DFT results

Task: estimate the r2SCAN+U result for Ti₄O₅ in I4/m, no. 87.
Answer: incompressibility 180 GPa

Q: What does r²SCAN give for Ti₂Cu₂Be₁₅ in R-3m, no. 166 (spin-orbit: if heavy)?
A: The electrical resistivity due to phonon scattering at 300 K in the direction of highest conductivity (r²SCAN plus any spin-orbit coupling correction) is 14.64 uOhm cm, the ratio of worst-direction to best-direction resistivity in r2SCAN, after any SOC correction is 1.09, the phonon-limited resistivity at 77 K from the Ziman formula (r2SCAN, including any spin-orbit correction) is 0.85 uOhm cm, the temperature coefficient of the phonon-limited resistivity at 300 K is 0.487 % per K, the Drude relaxation time at 300 K (r2SCAN, with any spin-orbit correction) is 18.5 fs and the r2SCAN plasma energy including any spin-orbit correction is 4.20 eV.

Task: estimate the r2SCAN+U result for CoFe₃Rh₈O₁₆ in Cm, no. 8.
Answer: average volume per atom 11.2 Å3/atom

Task: estimate the r²SCAN result for SrCrO₄(110) in P2₁/c, no. 14 (NM calculation).
Answer: ionisation energy 7.43 eV